{"compound": "pair of bare Cu(111) and, as its reference, amorphous TiO2 with 4.1 OH/nm²", "system": "initial uptake of HfCl4 after the inhibitor butylphosphonic acid (100 Pa; a full layer wherever it stays), at 10 Pa precursor", "method": "transition-state theory on rev-vdW-DF2//r2SCAN+rVV10 (no better than guessing on published processes)", "remark": "this method missed its lab check on sticking probabilities; first steps on ideal surfaces, not a film's selectivity; one patch of a glass that a learned potential made; the limits are for a further step that takes 1 s or no time; this approach missed its lab check on selectivity; uptake on Cu(111) is rough; uptake on TiO2 may be too high", "lower limit of log_10[R_uptake(Cu(111))/R_uptake(TiO2)] at 150 °C": -19.6, "lower limit of log_10[R_uptake(Cu(111))/R_uptake(TiO2)] at 250 °C": -19.0, "maximum log10 ratio of uptake rates, Cu(111) over TiO2, at 150 °C (upper bound)": -13.1, "maximum log10 ratio of uptake rates, Cu(111) over TiO2, at 250 °C (upper bound)": -11.2}